DFT results

* gaseous Cr(C5H7O3)3 (C5H7O3 has SMILES COC(=O)C=C(C)[O-]), from the crystal with space group P-1, 2 formula units per primitive cell, hypothetical packing copied from the Al analogue: r2SCAN on geometries relaxed in each spin energy of the S = 1/2 state relative to the S = 3/2 state 109 kJ/mol